1. SnPtS2Te2 in Imm2: r2SCAN+rVV10 density of states within about 0.4 eV of the Fermi level 0.190 states/eV per atom
2. CuTiGe (010) surface in Pnma, 7.6 Å film: GGA-PBEsol surface energy 2.00 J/m²
3. HgZnS$_2$ in Pmc2$_1$, bismuth substitutional on zinc (BiZn), 1 in 8: HSE calculated widest gap near the Fermi level 1.637 eV, calculated gap between filled and empty levels 0.000 eV
4. spinel Sc$_2$MnS$_4$, neutral manganese on the scandium site (MnSc), 28-atom cell: r2SCAN+rVV10 (remark: not the ground state) net spin moment of the cell 24 μB, largest spin moment on one atom 4.346 μB
5. PtV$_2$Se$_6$ in C2/m, sheet, 2 layers: rVV10 magnetic moment 0.24 μB per atom
6. orthorhombic silicon diselenide in Ibam: HSE06+D3(BJ) calculated widest gap near the Fermi level 2.541 eV, calculated gap between filled and empty levels 2.541 eV; vs expt.: SiSe2 (phase not stated): band gap = 2.4 eV
7. LaPdSn$_2$ (100) surface in Cmcm, 6.7 Å film: GGA-PBEsol work function 3.84 eV
8. Nb$_3$C$_2$ in R$\bar{3}$c, neutral hydrogen interstitial defect (H$_{i}$), 40-atom cell: r²SCAN density of states within about 0.4 eV of the Fermi level 0.412 states/eV per atom
9. Cr2FeAl in F-43m: optB86b-vdW (remark: doubtful: it includes the strain energy of another functional's geometry) formation energy -0.06 eV per atom
10. ZrICl in C2/m, sheet, 1 layer: optB86b-vdW ionization energy 4.31 eV
11. La$_4$Ge$_3$ in I$\bar{4}$3d, neutral lanthanum self-interstitial (La$_{i}$), 28-atom cell: GGA-PBEsol (remark: doubtful) density of states within about 0.4 eV of the Fermi level 0.634 states/eV per atom
12. Ti$_5$Te (100) surface in Cmmm, 8.1 Å film: HSE03 work function 3.88 eV
13. InGaSTe in P$\bar{6}$m2, neutral oxygen interstitial defect (O$_{i}$), 32-atom cell: r2SCAN+D3(BJ) largest shift of a host atom 0.662 Å
14. Ca$_3$Pt$_7$Al$_2$ in C2/m, neutral calcium vacancy (VCa) (20-fold site), 36-atom cell, from the pure elements: HSE (remark: doubtful: it includes the strain energy of another functional's geometry) formation energy 2.51 eV
15. Pt5Ge2 in C2/c, (001) surface, 11.1 Å film: r²SCAN density of states within about 0.2 eV of the Fermi level 0.481 states/eV per atom
16. Zn$_5$SSe$_2$Te$_2$ in Cm: Stillinger-Weber (force field) (remark: without LO-TO splitting) highest zone-center phonon 423 cm⁻¹
17. MgCd$_4$SeTe$_4$ (010) surface in Cm, 4.5 Å film: DFT-LDA (remark: doubtful: it includes the strain energy of another functional's geometry) surface energy 0.38 J/m²
18. NbMo8 in I4/mmm, (110) surface, 20.0 Å film: HSE work function 4.58 eV
19. MgY$_2$Rh in P4/mmm, neutral rhodium vacancy (VRh), 32-atom cell: r2SCAN+SOC density of states within about 0.4 eV of the Fermi level 0.701 states/eV per atom
20. MgMoN$_2$ in P6$_3$/mmc, lanthanum substitutional on molybdenum (LaMo), 1 in 8: r2SCAN+rVV10 (remark: doubtful) net spin moment of the cell 0.920 μB
21. InGa3PAs3 in R3m: HSE calculated widest gap near the Fermi level 0.876 eV, calculated gap between filled and empty levels 0.876 eV
22. palladium ditelluride (PdTe$_2$) in Pa$\bar{3}$, bismuth substitutional on tellurium (BiTe), 1 in 16: SCAN calculated gap between filled and empty levels 0.000 eV
23. CdZn$_3$Te$_4$ in P1, mercury substitutional on cadmium (HgCd), 1 in 4: GGA-PBEsol calculated widest gap near the Fermi level 0.869 eV, calculated gap between filled and empty levels 0.869 eV
24. Ga2PSb in Cm, (010) surface, 6.1 Å film: r²SCAN ionization energy 5.21 eV
25. Pb4Hf3TiO12 in Pm, Sn substituting for Pb (site 3 of 3), 1 in 8: HSE lattice constant a 4.175 Å, lattice constant b 11.52 Å, lattice constant c 5.817 Å, mean distance from the doped site to its 3 nearest neighbours 2.204 Å, change in volume per atom 0.113 %
26. CoPt3 in Pm-3m, Be substituting for Co, 1 in 8: r²SCAN lattice constant a 3.863 Å, mean distance from the doped site to its 12 nearest neighbours 2.715 Å, change in volume per atom -0.550 %
27. Ca$_2$Zn$_2$In in P4/mbm, magnesium substitutional on indium (MgIn), 1 in 6: r2SCAN+SOC density of states within about 0.4 eV of the Fermi level 0.557 states/eV per atom
28. Zr$_6$CuGa$_2$ in P31m: optB86b-vdW density of states within about 0.4 eV of the Fermi level 1.163 states/eV per atom
29. FeNi5B6 in Amm2, neutral B vacancy (site 2 of 4), 36-atom cell, from the pure elements: BEEF-vdW (remark: doubtful: it includes the strain energy of another functional's geometry) formation energy 0.16 eV
30. Mg$_2$Eu, (10-10) film, about 11 Å thick, with Y for the outermost Eu: GGA-PBEsol (remark: doubtful) density of states within about 0.2 eV of the Fermi level 1.201 states/eV per atom
31. Pd5HgSe in P4/mmm, Cl substituting for Se, 1 in 4: PET-OMAD-S (machine-learned potential) substitution energy 1.89 eV
32. Li$_3$YAs$_2$ in P$\bar{3}$m1: GGA-PBEsol elastic constant C44 50.52 GPa, Poisson's ratio (Hill average) 0.171, longitudinal speed of sound in a polycrystal 5.410 km/s, transverse speed of sound in a polycrystal 3.409 km/s, elastic Debye temperature 434.8 K